DFT results

r2SCAN meta-GGA run on CaRuC (space group P4/nmm), at 6 GPa finished: theoretical electronic band gap = 0.00 eV
DFT (PBEsol) run on FeRuGa intermetallic (space group Amm2, No. 38) finished: electronic DOS in a window of about ±0.4 eV centered on the Fermi energy = 0.913 states/eV per atom, spin polarization near EF = 8.55 %, maximum site-projected spin moment = 2.311 μ_B